{"compound": "RhPt2Bi4", "system": "(001) film, about 12 Å thick (on the ordered crystal's own axes), with As for the outermost Bi", "method": "DFT-PBEsol", "density of states within about 0.2 eV of the Fermi level [states/eV per atom]": 0.530}
{"compound": "BiSc2O2", "space_group": "I4/mmm", "method": "WC", "density of states within about 0.2 eV of the Fermi level [states/eV per atom]": 0.113}
{"compound": "Pd3MnMg2 (10-10) surface", "space_group": "P-3m1", "system": "7.6 Å film", "method": "DFT-PBEsol", "remark": "not the ground state", "density of states within about 0.2 eV of the Fermi level [states/eV per atom]": 0.402, "spin polarisation near the Fermi level [%]": -12.04}
{"compound": "IrMo (110) surface", "space_group": "P4/mmm", "system": "7.7 Å film", "method": "DFT-HSE06", "density of states within about 0.2 eV of the Fermi level [states/eV per atom]": 0.762}
{"compound": "Cu4Ni4Rh (001) surface", "space_group": "I4/mmm", "system": "3.5 Å film", "method": "DFT-HSE06", "density of states within about 0.2 eV of the Fermi level [states/eV per atom]": 0.287, "spin polarisation near the Fermi level [%]": -3.99, "largest spin moment on one atom [μB]": 0.919}
{"compound": "Al2PtBa2 (11-20) surface", "space_group": "R-3m", "system": "8.6 Å film", "method": "DFT-PBEsol", "density of states within about 0.2 eV of the Fermi level [states/eV per atom]": 0.992}
{"compound": "IrBa", "space_group": "P6_3/mmc", "method": "DFT-PBEsol", "density of states within about 0.2 eV of the Fermi level [states/eV per atom]": 0.494, "mean Fermi velocity [10⁵ m/s]": 6.260}
{"compound": "Pd5ZrSc4 (101) surface", "space_group": "P4/mmm", "system": "9.5 Å film", "method": "DFT-HSE06", "density of states within about 0.2 eV of the Fermi level [states/eV per atom]": 0.549}
{"compound": "GaCrNbC (11-20) surface", "space_group": "P6_3mc", "system": "4.5 Å film", "method": "DFT-PBEsol", "density of states within about 0.2 eV of the Fermi level [states/eV per atom]": 0.863}
{"compound": "MoCoNi2Si5", "space_group": "Imm2", "system": "(010) surface, 7.6 Å film", "method": "DFT-PBEsol", "density of states within about 0.2 eV of the Fermi level [states/eV per atom]": 0.498}
{"compound": "SnWS3Se (110) surface", "space_group": "Imm2", "system": "10.2 Å film", "method": "mBEEF", "density of states within about 0.2 eV of the Fermi level [states/eV per atom]": 0.351}
{"compound": "ZnAg2Ca3 (100) surface", "space_group": "Cmmm", "system": "12.8 Å film", "method": "DFT (LDA)", "density of states within about 0.2 eV of the Fermi level [states/eV per atom]": 0.832}
{"compound": "Zn2ZrSc", "system": "slab model of the (010) surface, about 14 Å thick ({110} on the underlying cubic axes), with Lu for the outermost Sc", "method": "DFT-HSE06", "density of states within about 0.2 eV of the Fermi level [states/eV per atom]": 0.545}
{"compound": "IrV2Ti (110) surface", "space_group": "Ama2", "system": "5.9 Å film", "method": "vdW-DF-C09", "density of states within about 0.2 eV of the Fermi level [states/eV per atom]": 1.345}
{"compound": "CsKPt2O4", "space_group": "Amm2", "system": "(010) surface, 10.2 Å film", "method": "DFT-PBEsol", "density of states within about 0.2 eV of the Fermi level [states/eV per atom]": 0.527}
{"compound": "LaYFe2CGe2", "space_group": "Cm", "system": "(010) surface, 8.0 Å film", "method": "DFT-r2SCAN", "remark": "doubtful", "density of states within about 0.2 eV of the Fermi level [states/eV per atom]": 0.461, "spin polarisation near the Fermi level [%]": 2.77, "largest spin moment on one atom [μB]": 2.143}
{"compound": "WIr", "system": "(110) film, about 8 Å thick ({100} on the underlying cubic axes), with Co for the outermost Ir", "method": "DFT-HSE06", "density of states within about 0.2 eV of the Fermi level [states/eV per atom]": 0.457, "spin polarisation near the Fermi level [%]": -13.75, "largest spin moment on one atom [μB]": 1.859}
{"compound": "Y4SiAs2Se (100) surface", "space_group": "I-4m2", "system": "5.7 Å film", "method": "DFT-PBEsol", "density of states within about 0.2 eV of the Fermi level [states/eV per atom]": 0.095}
{"compound": "Pd6La2P", "space_group": "R-3m", "method": "DFT-PBEsol", "density of states within about 0.2 eV of the Fermi level [states/eV per atom]": 0.557, "shear modulus (Hill average) [GPa]": 33.74, "Young's modulus (Hill average) [GPa]": 93.49, "elastic constant C11 [GPa]": 180.0, "elastic constant C12 [GPa]": 101.0, "elastic constant C13 [GPa]": 118.9}
{"compound": "Zn5ZrMg4 (110) surface", "space_group": "P4/mmm", "system": "4.5 Å film", "method": "WC", "remark": "doubtful", "density of states within about 0.2 eV of the Fermi level [states/eV per atom]": 0.534}
{"compound": "CoTi (001) surface", "space_group": "Cmcm", "system": "7.9 Å film", "method": "DFT-HSE06", "density of states within about 0.2 eV of the Fermi level [states/eV per atom]": 0.385}
{"compound": "Al5Cu2CoRu (010) surface", "space_group": "Imm2", "system": "12.3 Å film", "method": "MS-PBEl", "density of states within about 0.2 eV of the Fermi level [states/eV per atom]": 0.468, "spin polarisation near the Fermi level [%]": -4.95, "largest spin moment on one atom [μB]": 1.493}
{"compound": "Co4MoNb (10-10) surface", "space_group": "P-3m1", "system": "4.0 Å film", "method": "HSEsol", "density of states within about 0.2 eV of the Fermi level [states/eV per atom]": 0.396, "spin polarisation near the Fermi level [%]": 23.24}
{"compound": "Sn2GaNb5 (010) surface", "space_group": "C2/c", "system": "10.6 Å film", "method": "rev-vdW-DF2", "density of states within about 0.2 eV of the Fermi level [states/eV per atom]": 0.863}
{"compound": "V2W5", "system": "(001) film, about 14 Å thick ({310} on the underlying cubic axes), with Mo for the outermost W", "method": "DFT-PBEsol", "density of states within about 0.2 eV of the Fermi level [states/eV per atom]": 0.627}
{"compound": "D019 Ir3Mo (10-10) surface", "system": "4.7 Å film", "method": "DFT (LDA)", "density of states within about 0.2 eV of the Fermi level [states/eV per atom]": 1.245}
{"compound": "Ru3Pt2Ag", "space_group": "Cm", "method": "DFT-PBEsol", "density of states within about 0.2 eV of the Fermi level [states/eV per atom]": 1.119, "shear modulus (Hill average) [GPa]": 123.8, "Young's modulus (Hill average) [GPa]": 321.6, "Poisson's ratio (Hill average)": 0.298, "longitudinal speed of sound in a polycrystal [km/s]": 5.290, "transverse speed of sound in a polycrystal [km/s]": 2.836}
{"compound": "Bi2InTe4", "space_group": "R-3m", "method": "HISS", "density of states within about 0.2 eV of the Fermi level [states/eV per atom]": 0.416}
{"compound": "Bi2SnZr6 (10-10) surface", "space_group": "P-62m", "system": "20.0 Å film", "method": "DFT-HSE06", "density of states within about 0.2 eV of the Fermi level [states/eV per atom]": 0.506}
{"compound": "Hf2NbCN2", "space_group": "I4mm", "system": "(110) surface, 11.2 Å film", "method": "optB86b-vdW", "density of states within about 0.2 eV of the Fermi level [states/eV per atom]": 0.323}
{"compound": "Mo2WTaC4 (11-20) surface", "space_group": "P3m1", "system": "4.4 Å film", "method": "r2SCAN+SOC", "density of states within about 0.2 eV of the Fermi level [states/eV per atom]": 0.551}
{"compound": "Al5TaTi4 (110) surface", "space_group": "P2/m", "system": "7.7 Å film", "method": "DFT-PBEsol", "density of states within about 0.2 eV of the Fermi level [states/eV per atom]": 0.994}